Relaxed structures from a DFT study of the reaction O-AlMeCl* + H2O2 → O-AlCl(OMe)* + H2O (oxidant's insertion; following O-H* + AlMe2Cl → O-AlMeCl* + CH4; the grafted Al is bonded to one O and two OH of the surface) on hydroxylated α-Al2O3(0001), with 15.3 bridging OH per nm²

They can include metastable forms, forms that only their symmetry keeps from distorting, and reference structures, such as a clean host or a free molecule. Many lattices were held, and may come from another functional. Learned potentials proposed many of the starting structures, and made any amorphous part.

A slab (50 Al, 1 C, 1 Cl, 25 H and 86 O atoms), relaxed in r2SCAN+rVV10 with the first 35 atoms held:
163
Lattice="12.5758 0 0 -6.2879 10.891 0 0 0 22.5" pbc="T T F"
Al 0.001 0 6
Al 8.085 1.556 6
Al 3.594 3.112 6
Al -0.897 4.668 6
Al 7.187 6.224 6
Al 2.696 7.78 6
Al -1.796 9.335 6
O 11.002 0.59 6.137
O 1.299 1.069 6.137
O 3.871 1.453 6.137
O 6.511 2.146 6.137
O 9.383 2.625 6.137
O -0.621 3.009 6.137
O 2.019 3.702 6.137
O 4.892 4.181 6.137
O 7.464 4.565 6.137
O -2.472 5.258 6.137
O 0.401 5.737 6.137
O 2.972 6.121 6.137
O 5.612 6.814 6.137
O -4.091 7.293 6.137
O -1.519 7.677 6.137
O 1.121 8.369 6.137
O 3.994 8.848 6.137
O 6.565 9.233 6.137
O -3.37 9.925 6.137
O -0.498 10.404 6.137
O 2.074 10.788 6.137
Al 5.39 1.038 7.002
Al 0.899 2.594 7.002
Al 8.984 4.149 7.002
Al 4.492 5.705 7.002
Al 0.001 7.261 7.002
Al -4.49 8.817 7.002
Al 3.594 10.373 7.002
Al 2.696 0.52 7.279
Al 10.781 2.076 7.28
Al 6.288 3.63 7.277
Al 1.796 5.185 7.28
Al -2.691 6.742 7.28
Al 5.39 8.301 7.276
Al 0.897 9.854 7.277
O 4.277 0.062 8.277
O 6.789 0.554 8.269
O 9.599 0.932 8.277
O -0.216 1.624 8.278
O 2.295 2.116 8.275
O 5.106 2.488 8.273
O 7.867 3.182 8.283
O 10.38 3.672 8.277
O 0.616 4.044 8.278
O 3.378 4.737 8.28
O 5.889 5.234 8.277
O 8.696 5.597 8.282
O -1.113 6.288 8.28
O 1.399 6.78 8.274
O 4.21 7.158 8.281
O 6.966 7.847 8.282
O -3.095 8.336 8.277
O -0.283 8.707 8.275
O 2.483 9.403 8.277
O 4.993 9.896 8.279
O -4.773 10.267 8.275
Al 0.006 0.008 9.148
Al 8.085 1.549 9.146
Al 7.186 6.227 9.141
Al 2.69 7.779 9.135
Al 3.593 3.107 9.155
Al -0.895 4.665 9.158
Al -1.791 9.328 9.156
Al 5.378 1.023 9.601
Al 0.9 2.602 9.615
Al 8.981 4.151 9.611
Al 4.478 5.708 9.604
Al -0.004 7.253 9.615
Al -4.481 8.823 9.601
Al 3.593 10.38 9.608
O 3.868 1.68 10.449
O 6.702 2.014 10.434
O 4.715 4.084 10.444
O 1.308 8.267 10.447
O 8.365 0.121 10.463
O 11.189 0.48 10.468
O 1.115 0.967 10.463
O 9.193 2.521 10.462
O -0.623 3.234 10.463
O 2.212 3.595 10.467
O 7.427 4.794 10.473
O -2.29 5.147 10.462
O 0.222 5.626 10.47
O 2.972 6.355 10.465
O 5.783 6.705 10.491
O 8.292 7.182 10.455
O -1.524 7.897 10.463
O 3.816 8.744 10.468
O 6.573 9.464 10.452
O -3.182 9.814 10.461
O -0.682 10.292 10.46
Al 6.273 3.577 11.31
Al 5.411 8.326 11.344
Al 2.708 0.524 11.393
Al 10.781 2.082 11.396
Al 1.819 5.173 11.434
Al -2.691 6.735 11.407
Al 0.899 9.857 11.392
Al -0.015 0.039 11.718
Al 8.064 1.587 11.721
Al 3.568 3.148 11.736
Al -0.912 4.693 11.726
Al 7.178 6.256 11.702
Al 2.657 7.794 11.679
Al -1.817 9.349 11.727
O 5.138 2.687 12.509
O 8.689 5.761 12.548
O 6.938 0.453 12.591
H 4.823 0.6 12.649
O 9.597 1.113 12.571
O -0.43 1.545 12.627
O 2.456 1.993 12.604
O 7.632 3.15 12.568
O -2.058 3.566 12.59
H 8.399 3.752 12.589
O 0.618 4.212 12.578
O 3.205 4.667 12.61
O -1.327 6.21 12.62
O 1.545 6.683 12.584
O 4.239 7.323 12.62
O 6.793 7.802 12.605
O -2.963 8.224 12.586
H 7.543 8.432 12.575
O -0.27 8.884 12.561
O 2.292 9.306 12.612
O 5.147 9.768 12.599
H 3.018 9.954 12.634
O -4.77 10.434 12.56
O -2.216 10.873 12.616
H 0.317 2.168 12.666
H -0.584 6.837 12.651
O 5.994 5.25 12.77
H 4.207 7.896 13.4
H 5.561 9.529 13.435
H 7.253 0.217 13.467
H 9.771 1.338 13.486
H 2.817 1.753 13.463
H 5.311 2.862 13.45
H -1.729 3.323 13.46
H 0.802 4.416 13.496
H 6.495 4.766 13.454
H 8.799 5.897 13.497
H 1.801 6.528 13.499
H -2.711 7.969 13.479
H -0.111 9.096 13.482
H -4.587 10.665 13.472
Al 4.299 5.568 13.622
H 7.223 7.237 14.284
O 7.778 6.779 14.952
H 2.88 7.453 14.961
Cl 5.198 4.008 15.231
C 3.491 6.558 15.16
H 2.866 5.865 15.737
H 4.267 6.88 15.865
H 6.516 5.796 15.984
O 6.887 6.694 16.096

A slab (50 Al, 1 C, 1 Cl, 25 H and 86 O atoms), relaxed in r2SCAN+rVV10 with the first 35 atoms held:
163
Lattice="12.5758 0 0 -6.2879 10.891 0 0 0 22.5" pbc="T T F"
Al 0.001 0 6
Al 8.085 1.556 6
Al 3.594 3.112 6
Al -0.897 4.668 6
Al 7.187 6.224 6
Al 2.696 7.78 6
Al -1.796 9.335 6
O 11.002 0.59 6.137
O 1.299 1.069 6.137
O 3.871 1.453 6.137
O 6.511 2.146 6.137
O 9.383 2.625 6.137
O -0.621 3.009 6.137
O 2.019 3.702 6.137
O 4.892 4.181 6.137
O 7.464 4.565 6.137
O -2.472 5.258 6.137
O 0.401 5.737 6.137
O 2.972 6.121 6.137
O 5.612 6.814 6.137
O -4.091 7.293 6.137
O -1.519 7.677 6.137
O 1.121 8.369 6.137
O 3.994 8.848 6.137
O 6.565 9.233 6.137
O -3.37 9.925 6.137
O -0.498 10.404 6.137
O 2.074 10.788 6.137
Al 5.39 1.038 7.002
Al 0.899 2.594 7.002
Al 8.984 4.149 7.002
Al 4.492 5.705 7.002
Al 0.001 7.261 7.002
Al -4.49 8.817 7.002
Al 3.594 10.373 7.002
Al 2.696 0.52 7.279
Al 10.781 2.077 7.28
Al 6.287 3.63 7.277
Al 1.796 5.185 7.28
Al -2.692 6.742 7.28
Al 5.39 8.301 7.277
Al 0.897 9.854 7.277
O 4.277 0.061 8.277
O 6.789 0.554 8.27
O 9.599 0.932 8.278
O -0.216 1.625 8.278
O 2.295 2.116 8.275
O 5.106 2.487 8.273
O 7.867 3.182 8.283
O 10.38 3.672 8.278
O 0.616 4.044 8.279
O 3.378 4.737 8.28
O 5.889 5.234 8.276
O 8.696 5.597 8.281
O -1.113 6.288 8.281
O 1.398 6.78 8.275
O 4.21 7.158 8.281
O 6.966 7.847 8.281
O -3.095 8.336 8.277
O -0.283 8.707 8.276
O 2.483 9.403 8.278
O 4.993 9.896 8.279
O -4.772 10.267 8.275
Al 0.006 0.008 9.148
Al 8.085 1.549 9.146
Al 7.186 6.226 9.139
Al 2.69 7.779 9.136
Al 3.593 3.107 9.154
Al -0.896 4.666 9.159
Al -1.791 9.327 9.156
Al 5.377 1.023 9.6
Al 0.9 2.603 9.615
Al 8.981 4.151 9.611
Al 4.477 5.708 9.604
Al -0.004 7.253 9.616
Al -4.481 8.822 9.602
Al 3.594 10.381 9.609
O 3.867 1.68 10.448
O 6.702 2.013 10.433
O 4.714 4.083 10.444
O 1.309 8.267 10.448
O 8.365 0.121 10.464
O 11.188 0.481 10.468
O 1.114 0.967 10.463
O 9.193 2.521 10.463
O -0.624 3.235 10.463
O 2.211 3.596 10.467
O 7.425 4.792 10.471
O -2.293 5.148 10.466
O 0.222 5.627 10.472
O 2.972 6.355 10.467
O 5.781 6.705 10.49
O 8.292 7.181 10.454
O -1.524 7.897 10.465
O 3.816 8.744 10.469
O 6.573 9.464 10.452
O -3.182 9.813 10.461
O -0.681 10.292 10.46
Al 6.271 3.575 11.31
Al 5.411 8.326 11.344
Al 2.707 0.523 11.393
Al 10.78 2.083 11.397
Al 1.819 5.173 11.436
Al -2.693 6.736 11.414
Al 0.901 9.857 11.392
Al -0.015 0.04 11.718
Al 8.064 1.587 11.721
Al 3.568 3.147 11.735
Al -0.913 4.695 11.728
Al 7.177 6.251 11.696
Al 2.659 7.793 11.681
Al -1.815 9.35 11.726
O 5.139 2.683 12.505
O 6.938 0.454 12.591
H 4.822 0.603 12.647
O 9.596 1.114 12.572
O -0.431 1.545 12.627
O 2.455 1.993 12.604
O 7.633 3.151 12.57
O -2.06 3.567 12.591
H 8.401 3.752 12.585
O 0.617 4.212 12.579
O 3.207 4.666 12.61
O 8.682 5.771 12.553
O -1.326 6.211 12.624
O 1.546 6.683 12.586
H -0.58 6.836 12.65
O 4.241 7.323 12.625
O 6.799 7.799 12.596
O -2.962 8.228 12.59
H 7.558 8.418 12.575
O -0.268 8.884 12.562
O 2.293 9.306 12.613
O 5.147 9.768 12.599
H 3.019 9.954 12.635
O -4.77 10.434 12.561
O -2.216 10.875 12.615
H 0.317 2.168 12.667
O 5.992 5.246 12.766
H 5.308 2.859 13.448
H 6.507 4.766 13.442
H 4.204 7.895 13.405
H 5.556 9.536 13.439
H 7.252 0.219 13.468
H 9.771 1.342 13.486
H 2.817 1.754 13.463
H -1.735 3.328 13.463
H 0.804 4.416 13.497
H 8.745 5.862 13.513
H 1.805 6.526 13.501
H -2.687 7.959 13.471
H -0.109 9.1 13.482
H -4.586 10.666 13.472
Al 4.3 5.563 13.627
H 6.936 7.34 14.274
H 2.875 7.435 14.976
Cl 5.178 3.975 15.229
O 7.744 5.901 15.248
C 3.501 6.548 15.169
O 7.016 7.162 15.243
H 7.031 5.281 15.513
H 2.904 5.86 15.78
H 4.305 6.885 15.835

A slab (50 Al, 1 C, 1 Cl, 23 H and 85 O atoms), relaxed in r2SCAN+rVV10 with the first 35 atoms held:
160
Lattice="12.5758 0 0 -6.2879 10.891 0 0 0 22.5" pbc="T T F"
Al 0.001 0 6
Al 8.085 1.556 6
Al 3.594 3.112 6
Al -0.897 4.668 6
Al 7.187 6.224 6
Al 2.696 7.78 6
Al -1.796 9.335 6
O 11.002 0.59 6.137
O 1.299 1.069 6.137
O 3.871 1.453 6.137
O 6.511 2.146 6.137
O 9.383 2.625 6.137
O -0.621 3.009 6.137
O 2.019 3.702 6.137
O 4.892 4.181 6.137
O 7.464 4.565 6.137
O -2.472 5.258 6.137
O 0.401 5.737 6.137
O 2.972 6.121 6.137
O 5.612 6.814 6.137
O -4.091 7.293 6.137
O -1.519 7.677 6.137
O 1.121 8.369 6.137
O 3.994 8.848 6.137
O 6.565 9.233 6.137
O -3.37 9.925 6.137
O -0.498 10.404 6.137
O 2.074 10.788 6.137
Al 5.39 1.038 7.002
Al 0.899 2.594 7.002
Al 8.984 4.149 7.002
Al 4.492 5.705 7.002
Al 0.001 7.261 7.002
Al -4.49 8.817 7.002
Al 3.594 10.373 7.002
Al 2.696 0.52 7.278
Al 10.781 2.076 7.281
Al 6.288 3.63 7.277
Al 1.796 5.185 7.279
Al -2.692 6.742 7.28
Al 5.39 8.301 7.277
Al 0.897 9.854 7.277
O 4.277 0.062 8.277
O 6.789 0.555 8.27
O 9.6 0.933 8.277
O -0.216 1.625 8.279
O 2.295 2.116 8.274
O 5.106 2.487 8.273
O 7.867 3.183 8.285
O 10.379 3.673 8.279
O 0.615 4.044 8.278
O 3.378 4.736 8.277
O 5.89 5.232 8.278
O 8.696 5.598 8.284
O -1.114 6.288 8.281
O 1.398 6.78 8.273
O 4.21 7.157 8.278
O 6.967 7.847 8.283
O -3.095 8.336 8.277
O -0.283 8.708 8.274
O 2.484 9.403 8.278
O 4.992 9.896 8.279
O -4.773 10.268 8.275
Al 0.005 0.006 9.15
Al 8.087 1.549 9.147
Al 7.184 6.227 9.146
Al 2.692 7.777 9.137
Al 3.591 3.108 9.151
Al -0.894 4.666 9.157
Al -1.791 9.329 9.151
Al 5.378 1.027 9.6
Al 0.899 2.601 9.614
Al 8.98 4.152 9.611
Al 4.478 5.707 9.603
Al -0.001 7.254 9.612
Al -4.485 8.824 9.604
Al 3.594 10.376 9.61
O 3.866 1.678 10.448
O 6.7 2.018 10.439
O 4.715 4.079 10.441
O 1.308 8.267 10.443
O 8.365 0.123 10.46
O 11.186 0.48 10.469
O 1.112 0.967 10.464
O 9.192 2.523 10.464
O -0.624 3.236 10.464
O 2.207 3.594 10.464
O 7.437 4.798 10.483
O -2.293 5.148 10.467
O 0.219 5.63 10.473
O 2.969 6.351 10.459
O 5.782 6.702 10.488
O 8.296 7.185 10.458
O -1.521 7.899 10.458
O 3.816 8.739 10.47
O 6.57 9.466 10.452
O -3.183 9.813 10.463
O -0.681 10.294 10.458
Al 6.273 3.585 11.317
Al 2.702 0.52 11.392
Al 10.779 2.081 11.393
Al 1.816 5.177 11.44
Al -2.687 6.742 11.391
Al 5.412 8.322 11.359
Al 0.904 9.856 11.386
Al -0.02 0.033 11.721
Al 8.062 1.586 11.72
Al 3.564 3.14 11.726
Al -0.913 4.692 11.726
Al 7.175 6.27 11.711
Al 2.654 7.787 11.68
Al -1.812 9.356 11.72
O 5.133 2.681 12.514
O 6.94 0.45 12.593
H 4.822 0.604 12.647
O 9.596 1.115 12.569
O -0.431 1.544 12.628
O 2.451 1.989 12.601
O 7.632 3.146 12.579
O -2.056 3.564 12.597
H 8.402 3.743 12.601
O 0.612 4.214 12.587
O 3.202 4.654 12.594
O 8.687 5.769 12.569
O -1.328 6.212 12.625
O 1.558 6.679 12.603
H -0.569 6.823 12.65
O 4.235 7.303 12.622
O 6.771 7.791 12.602
O -2.945 8.223 12.597
H 7.521 8.412 12.636
O -0.267 8.882 12.554
O 2.292 9.305 12.606
O 5.14 9.767 12.6
H 3.028 9.942 12.63
O -4.772 10.433 12.564
O -2.216 10.875 12.617
H 0.318 2.166 12.666
O 5.993 5.224 12.74
H -1.694 3.3 13.447
H 6.485 4.75 13.435
H 4.138 7.82 13.443
H -2.577 7.95 13.443
H 5.547 9.49 13.427
H 7.278 0.199 13.457
H 9.772 1.341 13.483
H 2.819 1.755 13.458
H 5.287 2.873 13.453
H 0.79 4.489 13.489
H 8.846 6 13.485
H 1.923 6.567 13.502
H -0.085 9.091 13.471
H -4.597 10.692 13.47
Al 4.296 5.563 13.583
O 3.398 6.566 14.749
Cl 5.097 4.137 15.214
C 3.058 6.347 16.097
H 2.564 5.377 16.247
H 2.375 7.138 16.427
H 3.942 6.362 16.744

A slab (50 Al, 1 C, 1 Cl, 23 H and 85 O atoms), relaxed in r2SCAN+rVV10 with the first 35 atoms held:
160
Lattice="12.5758 0 0 -6.2879 10.891 0 0 0 22.5" pbc="T T F"
Al 0.001 0 6
Al 8.085 1.556 6
Al 3.594 3.112 6
Al -0.897 4.668 6
Al 7.187 6.224 6
Al 2.696 7.78 6
Al -1.796 9.335 6
O 11.002 0.59 6.137
O 1.299 1.069 6.137
O 3.871 1.453 6.137
O 6.511 2.146 6.137
O 9.383 2.625 6.137
O -0.621 3.009 6.137
O 2.019 3.702 6.137
O 4.892 4.181 6.137
O 7.464 4.565 6.137
O -2.472 5.258 6.137
O 0.401 5.737 6.137
O 2.972 6.121 6.137
O 5.612 6.814 6.137
O -4.091 7.293 6.137
O -1.519 7.677 6.137
O 1.121 8.369 6.137
O 3.994 8.848 6.137
O 6.565 9.233 6.137
O -3.37 9.925 6.137
O -0.498 10.404 6.137
O 2.074 10.788 6.137
Al 5.39 1.038 7.002
Al 0.899 2.594 7.002
Al 8.984 4.149 7.002
Al 4.492 5.705 7.002
Al 0.001 7.261 7.002
Al -4.49 8.817 7.002
Al 3.594 10.373 7.002
Al 2.696 0.52 7.279
Al 10.781 2.076 7.281
Al 6.287 3.63 7.278
Al 1.796 5.185 7.279
Al -2.692 6.742 7.28
Al 5.39 8.301 7.277
Al 0.897 9.854 7.277
O 4.276 0.062 8.277
O 6.789 0.555 8.271
O 9.599 0.933 8.277
O -0.216 1.625 8.279
O 2.295 2.115 8.274
O 5.106 2.487 8.273
O 7.867 3.183 8.285
O 10.379 3.672 8.279
O 0.615 4.044 8.278
O 3.378 4.736 8.277
O 5.89 5.232 8.278
O 8.696 5.598 8.284
O -1.114 6.288 8.281
O 1.398 6.78 8.273
O 4.21 7.157 8.278
O 6.967 7.847 8.283
O -3.095 8.336 8.277
O -0.283 8.708 8.274
O 2.484 9.403 8.278
O 4.992 9.896 8.279
O -4.773 10.268 8.275
Al 0.005 0.006 9.15
Al 8.086 1.549 9.147
Al 7.184 6.227 9.145
Al 2.692 7.777 9.136
Al 3.591 3.108 9.152
Al -0.894 4.666 9.157
Al -1.791 9.329 9.152
Al 5.379 1.027 9.601
Al 0.899 2.601 9.614
Al 8.98 4.152 9.611
Al 4.478 5.706 9.603
Al -0.001 7.254 9.612
Al -4.485 8.824 9.604
Al 3.594 10.376 9.61
O 3.866 1.678 10.449
O 6.7 2.018 10.439
O 4.715 4.079 10.441
O 1.308 8.267 10.443
O 8.365 0.123 10.46
O 11.186 0.48 10.469
O 1.112 0.967 10.464
O 9.192 2.523 10.464
O -0.624 3.236 10.464
O 2.207 3.594 10.463
O 7.437 4.798 10.483
O -2.293 5.148 10.467
O 0.219 5.63 10.474
O 2.97 6.351 10.458
O 5.782 6.702 10.487
O 8.296 7.185 10.458
O -1.521 7.899 10.458
O 3.817 8.739 10.47
O 6.57 9.466 10.452
O -3.183 9.813 10.463
O -0.681 10.294 10.458
Al 6.272 3.586 11.319
Al 2.702 0.52 11.392
Al 10.779 2.081 11.393
Al 1.816 5.177 11.44
Al -2.687 6.742 11.391
Al 5.413 8.322 11.359
Al 0.904 9.856 11.386
Al -0.02 0.033 11.721
Al 8.061 1.586 11.721
Al 3.564 3.14 11.726
Al -0.913 4.691 11.726
Al 7.175 6.27 11.711
Al 2.653 7.786 11.679
Al -1.812 9.356 11.721
O 5.132 2.681 12.515
O 6.939 0.45 12.593
H 4.821 0.604 12.648
O 9.596 1.114 12.569
O -0.431 1.544 12.628
O 2.451 1.989 12.601
O 7.632 3.146 12.58
O -2.057 3.564 12.597
H 8.402 3.743 12.601
O 0.612 4.213 12.587
O 3.202 4.655 12.593
O 8.687 5.769 12.569
O -1.328 6.211 12.625
O 1.558 6.679 12.603
O 4.235 7.303 12.623
O 6.771 7.79 12.602
O -2.945 8.223 12.597
H 7.521 8.412 12.636
O -0.266 8.882 12.554
O 2.292 9.305 12.606
O 5.14 9.766 12.6
H 3.027 9.942 12.63
O -4.772 10.433 12.564
O -2.216 10.875 12.617
H 0.318 2.166 12.666
O 5.992 5.224 12.738
H -0.569 6.822 12.651
H -1.695 3.301 13.448
H 6.483 4.752 13.435
H 4.137 7.822 13.443
H -2.579 7.951 13.443
H 5.548 9.489 13.427
H 7.275 0.199 13.457
H 9.773 1.339 13.483
H 2.82 1.754 13.458
H 5.286 2.875 13.454
H 0.795 4.481 13.489
H 8.847 6.001 13.485
H 1.926 6.567 13.501
H -0.08 9.082 13.472
H -4.598 10.693 13.47
Al 4.293 5.566 13.582
O 3.386 6.565 14.747
Cl 5.097 4.148 15.217
C 3.028 6.339 16.089
H 2.622 5.332 16.246
H 2.267 7.072 16.384
H 3.889 6.449 16.759

A slab (50 Al, 1 C, 1 Cl, 23 H and 85 O atoms), relaxed in r2SCAN+rVV10 with the first 35 atoms held:
160
Lattice="12.5758 0 0 -6.2879 10.891 0 0 0 22.5" pbc="T T F"
Al 0.001 0 6
Al 8.085 1.556 6
Al 3.594 3.112 6
Al -0.897 4.668 6
Al 7.187 6.224 6
Al 2.696 7.78 6
Al -1.796 9.335 6
O 11.002 0.59 6.137
O 1.299 1.069 6.137
O 3.871 1.453 6.137
O 6.511 2.146 6.137
O 9.383 2.625 6.137
O -0.621 3.009 6.137
O 2.019 3.702 6.137
O 4.892 4.181 6.137
O 7.464 4.565 6.137
O -2.472 5.258 6.137
O 0.401 5.737 6.137
O 2.972 6.121 6.137
O 5.612 6.814 6.137
O -4.091 7.293 6.137
O -1.519 7.677 6.137
O 1.121 8.369 6.137
O 3.994 8.848 6.137
O 6.565 9.233 6.137
O -3.37 9.925 6.137
O -0.498 10.404 6.137
O 2.074 10.788 6.137
Al 5.39 1.038 7.002
Al 0.899 2.594 7.002
Al 8.984 4.149 7.002
Al 4.492 5.705 7.002
Al 0.001 7.261 7.002
Al -4.49 8.817 7.002
Al 3.594 10.373 7.002
Al 2.696 0.52 7.278
Al 10.781 2.076 7.281
Al 6.288 3.63 7.278
Al 1.796 5.185 7.279
Al -2.692 6.742 7.28
Al 5.39 8.301 7.277
Al 0.897 9.854 7.277
O 4.276 0.062 8.277
O 6.789 0.555 8.27
O 9.6 0.933 8.277
O -0.216 1.625 8.279
O 2.295 2.116 8.274
O 5.106 2.487 8.273
O 7.867 3.183 8.285
O 10.379 3.673 8.279
O 0.615 4.044 8.278
O 3.378 4.736 8.277
O 5.89 5.232 8.277
O 8.696 5.598 8.284
O -1.114 6.288 8.281
O 1.398 6.78 8.273
O 4.21 7.157 8.278
O 6.967 7.847 8.283
O -3.095 8.336 8.277
O -0.283 8.708 8.274
O 2.484 9.403 8.278
O 4.992 9.896 8.279
O -4.773 10.268 8.275
Al 0.005 0.007 9.149
Al 8.086 1.549 9.147
Al 7.184 6.226 9.145
Al 2.692 7.777 9.137
Al 3.592 3.108 9.152
Al -0.894 4.666 9.158
Al -1.791 9.329 9.152
Al 5.379 1.027 9.6
Al 0.9 2.601 9.614
Al 8.98 4.152 9.611
Al 4.478 5.706 9.603
Al -0.001 7.254 9.612
Al -4.485 8.824 9.604
Al 3.594 10.376 9.61
O 3.866 1.678 10.449
O 6.7 2.018 10.439
O 4.715 4.079 10.441
O 1.308 8.267 10.443
O 8.365 0.122 10.46
O 11.186 0.48 10.469
O 1.112 0.967 10.463
O 9.192 2.523 10.464
O -0.624 3.236 10.464
O 2.208 3.594 10.464
O 7.437 4.798 10.482
O -2.293 5.148 10.468
O 0.219 5.63 10.474
O 2.97 6.351 10.459
O 5.782 6.703 10.487
O 8.296 7.185 10.458
O -1.521 7.899 10.459
O 3.816 8.739 10.47
O 6.57 9.466 10.451
O -3.183 9.813 10.463
O -0.681 10.294 10.458
Al 6.272 3.586 11.318
Al 2.702 0.52 11.391
Al 10.779 2.081 11.393
Al 1.817 5.177 11.441
Al -2.688 6.742 11.392
Al 5.413 8.322 11.359
Al 0.904 9.856 11.386
Al -0.02 0.033 11.72
Al 8.061 1.586 11.72
Al 3.564 3.14 11.726
Al -0.913 4.692 11.726
Al 7.175 6.27 11.709
Al 2.654 7.787 11.68
Al -1.812 9.355 11.721
O 5.133 2.681 12.515
O 6.94 0.449 12.593
H 4.822 0.603 12.647
O 9.596 1.114 12.569
O -0.431 1.544 12.628
O 2.451 1.989 12.601
O 7.633 3.146 12.579
O -2.057 3.564 12.597
H 8.402 3.743 12.601
O 0.612 4.213 12.587
O 3.203 4.654 12.595
O 8.685 5.769 12.57
O -1.328 6.211 12.625
O 1.559 6.679 12.604
O 4.235 7.304 12.623
O 6.771 7.79 12.602
O -2.945 8.223 12.598
H 7.521 8.411 12.636
O -0.267 8.882 12.554
O 2.292 9.305 12.606
O 5.14 9.767 12.6
H 3.027 9.943 12.63
O -4.772 10.433 12.564
O -2.216 10.874 12.617
H 0.318 2.166 12.666
O 5.991 5.224 12.734
H -0.57 6.822 12.651
H -1.696 3.301 13.448
H 6.482 4.754 13.434
H 4.137 7.823 13.443
H -2.58 7.949 13.443
H 5.552 9.49 13.425
H 7.276 0.199 13.457
H 9.772 1.341 13.483
H 2.821 1.753 13.457
H 5.289 2.876 13.454
H 0.794 4.48 13.49
H 8.84 5.997 13.488
H 1.926 6.569 13.502
H -0.083 9.086 13.472
H -4.598 10.695 13.47
Al 4.296 5.567 13.582
O 3.393 6.563 14.751
Cl 5.115 4.153 15.216
C 3.034 6.326 16.091
H 2.509 5.369 16.214
H 2.372 7.131 16.432
H 3.912 6.298 16.747

A slab (50 Al, 1 C, 1 Cl, 23 H and 85 O atoms), relaxed in r2SCAN+rVV10 with the first 35 atoms held:
160
Lattice="12.5758 0 0 -6.2879 10.891 0 0 0 22.5" pbc="T T F"
Al 0.001 0 6
Al 8.085 1.556 6
Al 3.594 3.112 6
Al -0.897 4.668 6
Al 7.187 6.224 6
Al 2.696 7.78 6
Al -1.796 9.335 6
O 11.002 0.59 6.137
O 1.299 1.069 6.137
O 3.871 1.453 6.137
O 6.511 2.146 6.137
O 9.383 2.625 6.137
O -0.621 3.009 6.137
O 2.019 3.702 6.137
O 4.892 4.181 6.137
O 7.464 4.565 6.137
O -2.472 5.258 6.137
O 0.401 5.737 6.137
O 2.972 6.121 6.137
O 5.612 6.814 6.137
O -4.091 7.293 6.137
O -1.519 7.677 6.137
O 1.121 8.369 6.137
O 3.994 8.848 6.137
O 6.565 9.233 6.137
O -3.37 9.925 6.137
O -0.498 10.404 6.137
O 2.074 10.788 6.137
Al 5.39 1.038 7.002
Al 0.899 2.594 7.002
Al 8.984 4.149 7.002
Al 4.492 5.705 7.002
Al 0.001 7.261 7.002
Al -4.49 8.817 7.002
Al 3.594 10.373 7.002
Al 2.695 0.52 7.278
Al 10.781 2.076 7.281
Al 6.288 3.63 7.278
Al 1.796 5.185 7.28
Al -2.692 6.742 7.28
Al 5.39 8.301 7.277
Al 0.897 9.854 7.277
O 4.276 0.062 8.276
O 6.789 0.555 8.27
O 9.599 0.933 8.277
O -0.216 1.625 8.279
O 2.295 2.115 8.273
O 5.106 2.487 8.273
O 7.867 3.183 8.285
O 10.379 3.672 8.278
O 0.615 4.044 8.277
O 3.378 4.736 8.277
O 5.891 5.232 8.278
O 8.695 5.598 8.285
O -1.114 6.288 8.281
O 1.398 6.78 8.273
O 4.211 7.157 8.279
O 6.967 7.847 8.283
O -3.095 8.336 8.277
O -0.283 8.708 8.273
O 2.484 9.403 8.277
O 4.992 9.896 8.279
O -4.773 10.268 8.275
Al 0.005 0.006 9.15
Al 8.087 1.549 9.147
Al 7.184 6.228 9.148
Al 2.692 7.777 9.137
Al 3.591 3.107 9.151
Al -0.894 4.666 9.157
Al -1.791 9.329 9.151
Al 5.378 1.026 9.6
Al 0.899 2.601 9.614
Al 8.979 4.152 9.611
Al 4.478 5.707 9.604
Al -0.001 7.254 9.612
Al -4.486 8.824 9.604
Al 3.594 10.376 9.61
O 3.865 1.677 10.447
O 6.701 2.016 10.438
O 4.715 4.08 10.441
O 1.308 8.267 10.443
O 8.365 0.122 10.461
O 11.186 0.48 10.469
O 1.112 0.967 10.463
O 9.192 2.523 10.465
O -0.624 3.236 10.464
O 2.207 3.594 10.463
O 7.436 4.798 10.487
O -2.292 5.148 10.466
O 0.219 5.63 10.473
O 2.969 6.351 10.458
O 5.782 6.7 10.491
O 8.295 7.185 10.459
O -1.521 7.899 10.458
O 3.817 8.739 10.47
O 6.569 9.466 10.452
O -3.183 9.813 10.462
O -0.681 10.294 10.458
Al 6.272 3.582 11.316
Al 2.702 0.521 11.392
Al 10.78 2.081 11.393
Al 1.816 5.177 11.438
Al -2.687 6.742 11.388
Al 5.412 8.321 11.361
Al 0.905 9.855 11.386
Al -0.02 0.033 11.721
Al 8.062 1.586 11.721
Al 3.564 3.14 11.725
Al -0.913 4.692 11.726
Al 7.175 6.27 11.717
Al 2.655 7.787 11.68
Al -1.812 9.356 11.72
O 5.133 2.682 12.51
O 6.94 0.45 12.593
H 4.822 0.604 12.647
O 9.596 1.115 12.569
O -0.431 1.544 12.628
O 2.452 1.99 12.602
O 7.631 3.146 12.58
O -2.057 3.564 12.597
H 8.401 3.743 12.6
O 0.612 4.213 12.586
O 3.2 4.655 12.591
O 8.691 5.769 12.567
O -1.328 6.212 12.624
O 1.557 6.68 12.603
H -0.569 6.823 12.65
O 4.235 7.302 12.62
O 6.772 7.793 12.602
O -2.944 8.223 12.596
H 7.522 8.414 12.634
O -0.267 8.882 12.554
O 2.292 9.305 12.606
O 5.139 9.768 12.6
H 3.028 9.941 12.63
O -4.772 10.434 12.564
O -2.216 10.875 12.616
H 0.318 2.166 12.666
O 5.993 5.228 12.757
H -1.695 3.3 13.447
H 6.488 4.745 13.444
H 4.137 7.813 13.445
H -2.577 7.952 13.442
H 5.545 9.49 13.427
H 7.276 0.199 13.457
H 9.773 1.339 13.483
H 2.821 1.758 13.459
H 5.282 2.87 13.452
H 0.795 4.481 13.489
H 8.868 6.005 13.479
H 1.923 6.569 13.501
H -0.085 9.091 13.471
H -4.597 10.694 13.47
Al 4.293 5.557 13.586
O 3.41 6.572 14.753
Cl 5.04 4.098 15.213
C 3.051 6.353 16.096
H 2.542 5.39 16.235
H 2.374 7.152 16.42
H 3.926 6.354 16.755
